DFT results

At the DFT (PBEsol) level, SiGe5N8 (Pm) (-1.2% biaxial strain in the (001) plane) shows a longest distance from Si to its first shell of neighbours of 1.773 Å and a strain normal to the (001) plane of 1.024 %. According to DFT (PBEsol), zinc metasilicate (Ibam) (+2% biaxial strain in the (100) plane) has a longest distance from Si to its first shell of neighbours of 1.646 Å and a strain normal to the (100) plane of -3.446 %. At the DFT (PBEsol) level, TiSi2O6 (C2) (-1.6% biaxial strain in the (001) plane) shows a longest distance from Si to its first shell of neighbours of 1.630 Å and a strain normal to the (001) plane of 0.066 %. At the DFT (PBE) level, Ti2NbTaSi4 (Pmmm) (-0.8% biaxial strain in the (010) plane) shows a longest distance from Si to its first shell of neighbours of 2.989 Å and a strain normal to the (010) plane of 0.673 %.